Computed values

| Formula | Symmetry | Case | Method | Remark | Result |
|---|---|---|---|---|---|
| Mn3FeNi4 | P4/mmm | - | GGA-PBEsol | doubtful | magnetocrystalline anisotropy (positive for an easy axis) 0.000 meV/atom; magnetocrystalline anisotropy per volume (positive for an easy axis) 0.000 MJ/m³ |
| Cr2BiTe6 | P-31m | - | GGA-PBEsol | doubtful | magnetocrystalline anisotropy (positive for an easy axis) -0.208 meV/atom; magnetocrystalline anisotropy per volume (positive for an easy axis) -1.220 MJ/m³; orbital moment of the most magnetic element 0.024 μB |
| RhNi4 | I4/mmm, tetragonal | - | GGA-PBEsol | doubtful | magnetocrystalline anisotropy (positive for an easy axis) 0.012 meV/atom; magnetocrystalline anisotropy per volume (positive for an easy axis) 0.174 MJ/m³ |
| RePd2Co | I4/mmm, tetragonal | on the lattice of MnPd2Co | GGA-PBEsol | doubtful | magnetocrystalline anisotropy (positive for an easy axis) 0.035 meV/atom; magnetocrystalline anisotropy per volume (positive for an easy axis) 0.417 MJ/m³ |
| FePt2Zn | P4/mmm, tetragonal | +1.2% biaxial strain in the (001) plane | DFT-LDA | doubtful | magnetocrystalline anisotropy (positive for an easy axis) 0.132 meV/atom; magnetocrystalline anisotropy per volume (positive for an easy axis) 1.580 MJ/m³ |
| Cr2Ir2Co2GaSi | P-4m2 | - | DFT-LDA | doubtful | magnetocrystalline anisotropy (positive for an easy axis) 0.057 meV/atom; magnetocrystalline anisotropy per volume (positive for an easy axis) 0.764 MJ/m³ |
| Mn2FePb3 | Cmmm, orthorhombic | on the lattice of Mn2FeSn3 | GGA-PBEsol | doubtful | magnetocrystalline anisotropy (positive for an easy axis) 0.502 meV/atom; magnetocrystalline anisotropy per volume (positive for an easy axis) 4.574 MJ/m³ |
| Hf3VNi4 | P4/mmm, tetragonal | - | N12 | doubtful | magnetocrystalline anisotropy (positive for an easy axis) 0.015 meV/atom |
| CoIr4Zn | P4/mmm, tetragonal | - | GGA-PBEsol | doubtful | magnetocrystalline anisotropy (positive for an easy axis) 0.181 meV/atom; magnetocrystalline anisotropy per volume (positive for an easy axis) 2.163 MJ/m³ |
| Mn2FeInN | P4/mmm | - | DFT-LDA | doubtful | magnetocrystalline anisotropy (positive for an easy axis) 0.065 meV/atom; magnetocrystalline anisotropy per volume (positive for an easy axis) 0.969 MJ/m³; orbital moment of the most magnetic element 0.020 μB |
| Co3Ni | P-6m2, hexagonal | at 8 GPa | WC | doubtful: differences from other cells or methods may come from unequal k-meshes, smearings or other settings | magnetocrystalline anisotropy (positive for an easy axis) 0.009 meV/atom; magnetocrystalline anisotropy per volume (positive for an easy axis) 0.143 MJ/m³ |
| MnCu3Al2 | P4/mmm, tetragonal | on the lattice of MnRu3Al2 | GGA-PBEsol | doubtful | magnetocrystalline anisotropy (positive for an easy axis) -0.002 meV/atom; magnetocrystalline anisotropy per volume (positive for an easy axis) -0.030 MJ/m³ |
| Hf2FeIr | P4/mmm | - | GGA-PBEsol | doubtful | magnetocrystalline anisotropy (positive for an easy axis) -0.019 meV/atom |
| zincblende MnTe | - | -1.5% biaxial strain in the (111) plane | GGA-PBEsol | doubtful | magnetocrystalline anisotropy (positive for an easy axis) 0.060 meV/atom |
| NbFe6Ir | P4/mmm, tetragonal | - | GGA-PBEsol | doubtful | magnetocrystalline anisotropy (positive for an easy axis) -0.403 meV/atom; magnetocrystalline anisotropy per volume (positive for an easy axis) -5.273 MJ/m³ |
| ScMnPt2 | P4/mmm, tetragonal | - | GGA-PBEsol | doubtful | magnetocrystalline anisotropy (positive for an easy axis) 0.437 meV/atom; magnetocrystalline anisotropy per volume (positive for an easy axis) 4.563 MJ/m³ |
| MnPtCu2 | P4/mmm | at 10 GPa | GGA-PBEsol | doubtful | magnetocrystalline anisotropy (positive for an easy axis) -0.305 meV/atom; magnetocrystalline anisotropy per volume (positive for an easy axis) -3.974 MJ/m³ |